Computed values

* Hf$_2$CoCu$_3$Al$_2$ (P3m1): r2SCAN (remark: metallic, and in good metals electrons carry most of the heat) bulk over shear modulus 1.76, longitudinal sound speed 5.23 km/s, transverse sound speed 2.98 km/s, mean sound speed 3.31 km/s, Debye temperature 401 K, minimum lattice thermal conductivity 1.0 W/(m K)
* Sr$_3$Mn$_2$CmO$_8$ (Amm2): r2SCAN+U nearest neighbours (Mn–O) 1.91 Å, nearest neighbours (Cm–O) 2.38 Å, nearest neighbours (Sr–O) 2.42 Å
* Na$_2$CrBr$_4$ (C2/m): r2SCAN+U+rVV10 formation energy -1.4 eV/atom
* Al2 Ce1 Pd2 (P4/nmm, No. 129): r2SCAN mean Bader basin volume (Ce) 21.3 Å³, mean Bader basin volume (Pd) 27.9 Å³, mean Bader basin volume (Al) 9.6 Å³
* Ag$_9$Au$_2$Zn (P4/mmm): r2SCAN mean Bader charge (Ag) 0.04 e, mean Bader charge (Au) -0.37 e, mean Bader charge (Zn) 0.34 e
* Sc$_4$GeS$_3$ (I4/mmm): HSE06 calculated band gap 0.0 eV
* TaPdPt4 (C2/m): r2SCAN elastic constant (C44) 139 GPa, elastic constant (C55) 83.3 GPa, elastic constant (C66) 118 GPa, elastic constant (C15) 17.1 GPa, elastic constant (C25) 0.5 GPa, elastic constant (C35) -26.4 GPa
* ZrIrIn (Pnma): r2SCAN absorption of a small sphere in water (400 to 700 nm) 13 μm²/μm³, absorption of a small sphere in water (700 to 1350 nm) 4.8 μm²/μm³
* InS (R-3m): r2SCAN+SOC valence spin splitting 0.00 meV, valence spin splitting coefficient α 0.00 eV Å, conduction spin splitting 0.00 meV, conduction spin splitting coefficient α 0.00 eV Å
* Cs$_2$PdPu$_3$O$_{12}$ (R-3): r2SCAN+U electrons per atom (filled shells, Pu 5f) 4.8, band centre from the valence band top (filled shells, Pu 5f) -2.00 eV, electrons per atom (filled shells, O 2p) 4.5, band centre from the valence band top (filled shells, O 2p) -2.76 eV
* CrThS$_3$ (Pnma): r2SCAN sizes of spin moments (with spin-orbit coupling, Cr) 3.26 μB
* W$_2$CoRh$_5$ (Amm2): r2SCAN shear modulus 143 GPa, Young's modulus 368 GPa, Poisson ratio 0.29, density 14.2 g/cm³, hydrostatic bulk modulus 295 GPa, universal anisotropy index 0.11